melt-quenched amorphous InGaZnO4 (quench rate 270 K/ps), O atom (bonded to 1 In, 1 Ga and 2 Zn; 2.39 Å from the defect) at interstitial H (charge -1; as H on metal; nearest metals Ga at 1.6 Å, Ga at 2.2 Å, In at 2.2 Å, Ga at 2.8 Å and Zn at 3.0 Å) by LAK on r2SCAN geometries (remark: such values missed their lab check; a learned potential made the glass; usually not the lowest form at this charge) => nuclear quadrupole coupling constant C_Q of ¹⁷O -2.16 MHz